Within r2SCAN+D4, potassium monosilicide (KSi) (P3m1, #156) is found to have a formation energy of 0.06 eV/atom.

the lead tin selenide Pb3Sn2Se5 (R-3m, #166) was studied in DFT (r2SCAN), where its formation energy equals -0.57 eV/atom.

Within MACE-MPA-0 (machine-learned potential), Sc4InAl (P-6m2) is found to have a formation energy of -0.36 eV/atom.

Within r2SCAN+SOC, the strontium gold magnesium phosphide Sr3Au2Mg2P4 (P-3m1, #164) is found to have a formation energy of -1.10 eV/atom.

Within DFT (r2SCAN), Sc2GeTe4 (C2/m, #12) (remark: doubtful: it includes the strain energy of another functional's geometry) is found to have a formation energy of -1.00 eV/atom.

Sc4Zn3CuSn4 intermetallic (Imm2, #44) was studied in DFT (r2SCAN), where its formation energy equals -0.49 eV/atom.

the scandium zirconium nitride ScZr3N (Pm-3m, #221) was studied in OFR2, where its formation energy equals -0.81 eV/atom.

Within PET-MAD-S 1.6 (machine-learned potential), Ga2CuAsSeS (C222_1, #20) is found to have a formation energy of -0.56 eV/atom.

Within DFT (LDA), the tin molybdenum sulfide SnMoS4 (Cm, #8) is found to have a formation energy of -0.50 eV/atom.

Within PET-OMAD-S (machine-learned potential), the hafnium niobium carbide HfNbC (R3m, #160) is found to have a formation energy of -0.61 eV/atom.

Within DFT (r2SCAN), the indium gallium aluminum antimonide InGaAl3Sb5 (Imm2, #44) is found to have a formation energy of -0.23 eV/atom.

IrRhIn2 intermetallic (P4/mmm, #123) was studied in DFT-PBEsol, where its formation energy equals -0.24 eV/atom.

Within DFT (r2SCAN), Be4ZnS2Se3 (Imm2, #44) is found to have a formation energy of -1.00 eV/atom.

AuSiAs (R3m, #160) was studied in DFT (r2SCAN), where its formation energy equals -0.11 eV/atom.

Mg2Cd2SSe3 (P3m1, #156) was studied in DFT (LDA), where its formation energy equals -0.93 eV/atom.

TaRh3 intermetallic (P6_3/mmc, #194) was studied in RPA@r2SCAN, where its formation energy equals -0.60 eV/atom.

Hf6SeS5 (P-62m, #189) was studied in PET-MAD-S 1.6 (machine-learned potential), where its formation energy equals -1.51 eV/atom.

Within SCAN+rVV10, the barium indium oxide Ba3In2O6 (I4/mmm, #139) (remark: doubtful: it includes the strain energy of another functional's geometry) is found to have a formation energy of -2.51 eV/atom.

Hf3Se5Te (P3m1, #156) was studied in HSE06+D3(BJ) (remark: doubtful: it includes the strain energy of another functional's geometry), where its formation energy equals -1.43 eV/atom.

Within SevenNet-l3i5 (machine-learned potential), WCu5Al4 intermetallic (P4/mmm, #123) (remark: doubtful: it relaxed to a cell whose proportions differ from the given one's by over 8%) is found to have a formation energy of -0.06 eV/atom.

Hf2PbSiO8 (Cmm2) was studied in DFT (r2SCAN), where its formation energy equals -2.72 eV/atom.

Within rev-vdW-DF2, the barium aluminum telluride BaAl2Te4 (I422, #97) is found to have a formation energy of -0.96 eV/atom.

Within mBEEF, the titanium silver fluoride TiAgF6 (P-1, #2) (remark: doubtful: it includes the strain energy of another functional's geometry) is found to have a formation energy of -2.76 eV/atom.

Within r2SCAN+SOC, CsRb3K2Tl2Te4 (Pm) is found to have a formation energy of -0.95 eV/atom.